Calculated properties

When the vacancy-mediated La self-diffusion jump in LaSi2 in I41/amd, No. 141 (hop length 4.07 Å, hop vector (0, -0.5, 0.25) in units of the lattice vectors a, b, c) is calculated with r2SCAN + a wind-force scattering model (remark: this method missed its lab check; its sign is often wrong in transition metals), the electron-wind parameter K = ρZ_wind for I ∥ jump vector, counted negative when the wind drives the atom along the electron flow is -122 μΩ cm, the electron-wind coefficient K = Z*_wind ρ for current along c (negative for a push along the electron flow) is -71 μΩ cm and the wind-force coefficient K, product of the wind effective valence and the resistivity, with current normal to the c axis (negative = pushed with the electron flow) is -250 μΩ cm.

When an Y atom adsorbed on free-standing graphene containing a divacancy with 4 O-for-C substitutions around its edge is calculated with HSE06+rVV10 on r2SCAN+rVV10 geometries (remark: not checked against measurements; leaving the opening costs more), the activation energy for penetration of the sheet from its lowest-energy site is 1.71 eV.

We ran r2SCAN+rVV10 on the reaction SiH2(g) → SiH2* (addition to dangling bonds; the Si atom bridges the two sites) at the two atoms of the upper terrace's last dimer (bare Si and bare Si) on clean Si(001)-(2×1) terraces separated by rebonded SB steps (slab model with a 4.73 nm² lateral cell) (remark: the steps were kept buckled, though a level form with spins is lower in some methods) and found that its length of the shorter of the two new Si–Si bonds in the product is 2.33 Å and its length after reaction of the longer of the two Si-Si bonds formed is 2.33 Å.

We ran a collision-limit estimate on PBE0-D3(BJ) on the gas-phase reaction SiH3(CH2Ph) → SiH3 + CH2Ph (remark: not checked against measurements) and found that its log10(k∞,max/s⁻¹) at 200 °C is -14.5, its log10(k∞,max/s⁻¹) at 300 °C is -8.7 and its log10(k∞,max/s⁻¹) at 400 °C is -4.7.